Simulation summary

compound  system  method  remark  result
SiI2CH2CHCH2* → CH2CHCH2* + SiI2* on Si-terminated NiSi2(111)  -  optB88-vdW//rev-vdW-DF2  the same calculation in rev-vdW-DF2 missed its lab check; a reactant or product has no intact minimum; further bonds break past the saddle  activation energy (Ea) relative to the adsorbed reactant state 1.02 eV
amorphous Al2O3 with 7.2 OH/nm²  reaction C10H23OSi* + H* → C10H24OSi at a full inhibitor layer of (dimethylamino)dimethyl(octyl)silane (bound by SiMe2(nOct)(NMe2) + H* → SiC10H23* + C2H7N; 2.7 per nm²), 1.11 nm² supercell  optB88-vdW//r²SCAN+rVV10  r2SCAN+rVV10 missed its lab check on layers' densities and losses; one patch of a glass that a learned potential made; the slab has a lower form  heat of reaction at the DFT energy level (ΔE), to adsorbed products 0.19 eV; ΔE_rxn to the separated products 2.31 eV; E_des of the gaseous product 2.12 eV
amorphous Si2N2O (1.7 NH2/nm², 3.4 OH/nm², 3.4 NH/nm²)  reaction PH2(tBu) → C4H10P* + H* (by P-H scission, with the H going to the surface's N or O, opening one of the surface's Si-N bonds; PH2(tBu) = (tert-butyl)phosphine), 1.18 nm² supercell  ωB97M-V//r²SCAN+rVV10  r2SCAN+rVV10 missed its lab check on barriers; its edge-sharing tetrahedra may be unusually reactive; one patch of a glass that a learned potential made; the slab has a lower form  Ea from the adsorbed state 1.96 eV; transition-state energy relative to the separated reactants 1.38 eV
amorphous Si3N4, surface groups: 4.3 NH2/nm² + 4.3 NH/nm²  reaction N-H* + Ru(EtCp)2 → N-Ru(EtCp)* + EtCpH (Ru(EtCp)2 = bis(ethylcyclopentadienyl)ruthenium) at a full inhibitor layer of butylamine (bound by BuNH2 → C4H11N*; 1.7 per nm²), less one molecule per cell,, 1.16 nm² supercell  HSE06-D3(BJ)//r²SCAN+rVV10  not checked against measurements; its edge-sharing tetrahedra may be unusually reactive; one patch of a glass that a learned potential made; the slab has a lower form  energy change of reaction from isolated reactants to adsorbed products 1.38 eV
a single Ru adatom on Ta(110) under 1.5% of biaxial tension  -  r²SCAN+rVV10  -  minimum adatom–Ta distance in the ground-state adsorption geometry 2.41 angstrom; adatom height at the lowest-energy site, relative to the outermost atom of the clean surface 1.68 angstrom; Bader charge in the ground-state adsorption site -1.02 e; unsigned Hirshfeld spin moment of the adatom in its ground-state adsorption site 0.00 μB
dissociation of adsorbed CH3CH into adsorbed CH3C and H on Mo/N-terminated β-Mo2N(001)  -  optB88-vdW//rev-vdW-DF2  the same calculation in rev-vdW-DF2 missed its lab check  activation energy (Ea) relative to the adsorbed reactant state 0.05 eV
HfO2 in the polar orthorhombic Pca2_1 phase  0% biaxially strained (111) film, homogeneous polarization reversal, O ions traversing the metal planes, Pbcm path  HSE06 on r²SCAN+rVV10 geometries  not checked against measurements  switching barrier Eb 200.3 meV per formula unit
missing O atom near the interface of amorphous SiO2 with amorphous InGaZnO4  1.2 Å from interface 2 in a-InGaZnO4, coordinated by 3 In  HISS  one site in one model; an unsure charge correction; the same calculation in HSE06 missed its lab check  effective correlation energy U_eff at charge state 0 1.99 eV
gas-phase reaction TiEt2 → TiEt + Et  -  ωB97M(2)//PBE0-D3(BJ)  a ground state's spin is unsure  bond-breaking enthalpy at 298 K 245.0 kJ mol⁻¹
electron-impact ion-pair formation from gas-phase HfCl4(NH3) giving HfCl3(NH3)⁺ and Cl⁻  -  CCSD(T)//ωB97X-D3(BJ)  not checked against measurements  thermodynamic threshold energy at 0 K 7.52 eV
pristine copper (111) substrate  C atom (bonded to 2 H and 2 C; one of 2 alike) of intact adsorbed BuOH, adsorbed at an areal density of 1.14/nm²  PBEsol ΔSCF on r²SCAN+rVV10 geometries  not checked against measurements; the hole is probably overscreened in this small cell  core-level C 1s binding-energy shift (relative to C bonded to 2 H and 2 C in gaseous BuOH, 1.52 and 1.52 Å from its heavy neighbours, after adding the adsorbate-free surface's work function) -0.79 eV
P42/nmc HfO2 containing 12.5 cation% Y, 6.25 cation% Si and compensating vacancies on 3.12% of O sites  fully relaxed Hf26Y4Si2O62 supercell, one special quasi-random structure  r²SCAN  not checked against measurements  shortest edge length of the pseudo-cubic unit cell 5.098 angstrom; intermediate pseudocubic lattice constant 5.129 angstrom; pseudocubic long-axis length 5.138 angstrom